At the PET-OMat-S (machine-learned potential) level, trigonal GaYN2 (space group #156) (lattice parameters set to YAlN2 values) shows an arithmetic mean of the Voigt and Reuss shear moduli of 25.51 GPa, a Young's modulus (Voigt–Reuss–Hill average) of 71.99 GPa, an elastic tensor component C11 of 181.3 GPa, an elastic tensor component C12 of 98.18 GPa, an elastic tensor component C13 of 115.0 GPa and an elastic tensor component C33 of 199.0 GPa.
According to PET-OMat-S (machine-learned potential), TiGeAs (space group I4mm) has an arithmetic mean of the Voigt and Reuss shear moduli of 78.93 GPa, a Young's modulus (Voigt–Reuss–Hill average) of 188.6 GPa, an elastic tensor component C11 of 182.0 GPa, an elastic tensor component C12 of 81.48 GPa, an elastic tensor component C13 of 56.40 GPa and an elastic tensor component C33 of 176.7 GPa.